ordered Mg0.75Hg0.25Se (P-43m) by DD-RSH-CAM -> calculated widest DOS gap near the Fermi level E_F 2.862 eV, calculated energy of the lowest unoccupied state relative to the highest occupied state 2.862 eV